Calculated properties

| compound | space group | system | method | remark | surface energy [J m⁻²] |
|---|---|---|---|---|---|
| VMoH | Cm | (010) surface, 6.3 Å film | PBE | - | 2.60 |
| fluorite-type Al2Cu(110) surface | Fm-3m | film 12.3 angstroms in thickness | PBE | - | 1.27 |
| alpha-CuV2O6(100) surface | - | film 6.7 angstroms in thickness | LDA | - | 0.64 |
| rutile VO2 | P42/mnm | (100) surface, 4.5 Å film | PBE | doubtful: it includes the strain energy of another functional's geometry | 0.69 |
| NiZnGa2 | P-3m1 | (10-10) surface, 10.0 Å film | PBEsol | - | 1.04 |
| tetragonal NiCu2(001) surface | I4/mmm | film 21.1 angstroms in thickness | PBE | doubtful: it includes the strain energy of another functional's geometry | 1.45 |
| hexagonal close-packed La(10-10) surface | - | film 15.9 angstroms in thickness | PBEsol | doubtful: the k-mesh, or the interpolation on it, may be too coarse | 0.86 |
| hexagonal ZrN(10-10) surface | P63/mmc | film 8.2 angstroms in thickness | optB86b-vdW | doubtful: it includes the strain energy of another functional's geometry | 2.47 |
| monoclinic CoV2Se4(010) surface | C2/m | film 6.7 angstroms in thickness | PBEsol | - | 0.82 |
| δ-HfN(001) surface | - | film 9.1 angstroms in thickness | RPBE | doubtful: it includes the strain energy of another functional's geometry | 1.44 |
| InSb(110) surface | - | film 18.8 angstroms in thickness | MACE-MPA-0 (machine-learned potential) | - | 0.41 |
| orthorhombic ordered W0.5Mo0.5N(100) surface | Imm2 | film 8.5 angstroms in thickness | LDA | doubtful: it includes the strain energy of another functional's geometry | 2.36 |
| orthorhombic PtNiGe2(010) surface | Pmc21 | film 11.9 angstroms in thickness | LDA | - | 2.06 |
| tetragonal ordered RbCl0.5Br0.5(110) surface | P4/mmm | film 8.7 angstroms in thickness | r2SCAN | doubtful: it includes the strain energy of another functional's geometry | 0.20 |
| cubic ordered In0.5Ga0.5(110) surface | Pm-3m | film 12.5 angstroms in thickness | PBEsol | - | 0.50 |
| ilmenite NaSbO3(11-20) surface | - | film 5.3 angstroms in thickness | LDA | doubtful: it includes the strain energy of another functional's geometry | 1.17 |